At the r2SCAN level, LiTaIrGa in F-43m, #216 shows a shear modulus G of 93.9 GPa, a tensile modulus of 243 GPa, a Poisson's ratio ν of 0.29, a density of 13.1 g/cc, a bulk modulus −V(∂P/∂V) of 193 GPa and a Ranganathan–Ostoja-Starzewski anisotropy index of 1.3.